First-principles data

When C12H14CoLiN10O2 in C2/c is calculated with r2SCAN+rVV10, the volume per atom is 11 Å³/atom.

We ran DFT-r2SCAN on Ca2NpIr3 in R-3m and found that its unscreened Drude plasma energy is 3.02 eV, its lowest of the three principal unscreened plasma energies is 2.79 eV, its lowest bulk plasmon energy is 12.99 eV, its percentage of solar radiation absorbed by an opaque slab is 46 %, its T_vis of a 10 nm film is 19 % and its energy width ΔE of the hyperbolic window is 0.00 eV.

We ran r2SCAN+rVV10 on ordered AlSb0.75As0.25 in P-43m and found that its electron effective mass for density of states calculations is 0.19 m0, its conduction-band effective DOS at 300 K is 2.1e+18 cm^-3, its energy of the next conduction band above the lowest one is 0.87 eV, its effective mass (holes) is 0.41 m0, its density-of-states mass md* for holes is 1.5 m0 and its 300 K effective density of valence-band states NV is 4.4e+19 cm^-3.

We ran r2SCAN+rVV10 on C13H9Cl2N5OS2 in P-1 and found that its number of electrons in occupied 2p states per N atom is 3.4, its mean energy of the filled nitrogen 2p states measured from the valence band edge is -3.95 eV, its number of electrons in occupied 3p states per S atom is 3.8, its mean energy of the filled sulfur 3p states measured from the valence band edge is -3.32 eV, its number of electrons in occupied 3p states per Cl atom is 5.1 and its mean energy of the filled chlorine 3p states measured from the valence band edge is -3.14 eV.

When C26H20N2O8 in P-1 is calculated with r2SCAN+rVV10, the mean atoms-in-molecules (AIM) basin volume for C is 9.5 Å^3, the mean atoms-in-molecules (AIM) basin volume for H is 5.2 Å^3, the mean atoms-in-molecules (AIM) basin volume for O is 17.2 Å^3 and the mean atoms-in-molecules (AIM) basin volume for N is 13.9 Å^3.

When LiLaHf2N4 in Cmcm is calculated with DFT-r2SCAN, the absolute value of the nuclear quadrupole coupling constant of lanthanum is 41.4 MHz, the highest NQR transition frequency for La is 8.24 MHz, the Vzz at the Hf nucleus is -9.57 ×10²¹ V/m², the Hf quadrupolar asymmetry parameter ηQ is 0.86, the absolute value of the nuclear quadrupole coupling constant of hafnium is 780 MHz and the highest NQR transition frequency for Hf is 154 MHz.

When FeIrPt2 in Cmmm is calculated with DFT-r2SCAN, the ρλ figure of merit along the worst transport axis is 8.36 ×10⁻¹⁶ Ω m² and the spin polarisation of the current is 24 %.

When Ca3Ni4Al7 in C2/m is calculated with DFT-r2SCAN, the bare plasma frequency ωpl is 3.61 eV, the rms Fermi velocity ⟨v_F²⟩^(1/2) is 4.49 ×10⁵ m/s, the λ × ρ0 is 18.3 ×10⁻¹⁶ Ω m², the minimum plasma frequency is 2.24 eV, the largest principal value of ωp is 4.68 eV and the resistivity scaling figure of merit ρλ for the best axis is 11.4 ×10⁻¹⁶ Ω m².

We ran DFT-r2SCAN on RbK2AsO4 in I-42m and found that its E above hull is 36 meV atom⁻¹, its atomization energy per atom is 3.92 eV atom⁻¹ and its ρ is 3.26 g/cm³.

We ran r2SCAN with spin–orbit coupling on Cs2K2TeO5 in P42/mnm and found that its energy separation of the spin-split valence bands is 0.00 meV, its valence-band spin-splitting coefficient α is 0.00 eV Å, its spin splitting of the conduction band is 0.00 meV and its linear spin-splitting coefficient of the conduction band is 0.00 eV Å.

We ran DFT-r2SCAN on V3Zn3N in Fd-3m and found that its bare plasma frequency ωpl is 1.87 eV, its rms Fermi velocity ⟨v_F²⟩^(1/2) is 1.47 ×10⁵ m/s and its λ × ρ0 is 22.5 ×10⁻¹⁶ Ω m².

When Ba3MnU2S9 in P-3m1 is calculated with r2SCAN+rVV10 shifted to the HSE06 gap, the theoretical absorption onset energy minus bandgap is 0.13 eV, the energy at which direct absorption first reaches 10 per micrometre is 2.00 eV, the 589 nm absorption coefficient due to k-conserving transitions is 32 per μm and the ideal solar cell efficiency for a 0.5 μm thick absorber with direct absorption only is 24.3 %.

We ran r2SCAN+rVV10 on Bi2InSe4 in R-3m and found that its ε2 at 0.5 eV excluding the intraband (Drude) term is 1.3, its ε2 at 0.75 eV excluding the intraband (Drude) term is 12, its ε2 at 1 eV excluding the intraband (Drude) term is 10, its ε2 at 1.25 eV excluding the intraband (Drude) term is 12, its ε2 at 1.5 eV excluding the intraband (Drude) term is 18 and its ε2 at 2 eV excluding the intraband (Drude) term is 14.

When TaNbFe2Sb2 in Pm is calculated with DFT-r2SCAN, the number of electrons in occupied 5s states per Sb atom is 1.4, the mean energy of the filled antimony 5s states measured from the valence band edge is -10.34 eV, the number of electrons in occupied 5p states per Sb atom is 3.5 and the mean energy of the filled antimony 5p states measured from the valence band edge is -3.89 eV.

We ran DFT-r2SCAN on CaCuAl3 in Pnma and found that its reflectance at 450 nm is 66 %, its reflectance at 550 nm is 63 %, its reflectance at 633 nm is 60 % and its reflectance at 650 nm is 60 %.

When Y3PdPtAgIn3 in P-6 is calculated with DFT-r2SCAN, the position of the reflectivity dip is 450 nm and the reflectance at the local minimum of the reflection spectrum is 47 %.